Calculations on defect stannite CdIn<sub>2</sub>Te<sub>4</sub> with r2SCAN+rVV10 yield a mean Bader charge (Cd) of 0.56 e, a mean Bader charge (In) of 0.82 e and a mean Bader charge (Te) of -0.55 e.
With r2SCAN, we obtain for elpasolite Cs<sub>2</sub>NaLuF<sub>6</sub> a mean Bader charge (Cs) of 0.91 e, a mean Bader charge (Na) of 0.91 e, a mean Bader charge (Lu) of 2.32 e and a mean Bader charge (F) of -0.84 e.
With r2SCAN+rVV10, we obtain for Tl<sub>2</sub>LaAcSe<sub>4</sub> [P2/m, monoclinic] a mean Bader charge (Tl) of 0.55 e, a mean Bader charge (La) of 1.84 e, a mean Bader charge (Ac) of 1.98 e and a mean Bader charge (Se) of -1.23 e.
With r2SCAN+rVV10, we obtain for Li2Cd(CO3)2 [R-3] a mean Bader charge (Li) of 0.91 e, a mean Bader charge (Cd) of 1.42 e, a mean Bader charge (C) of 2.36 e and a mean Bader charge (O) of -1.33 e.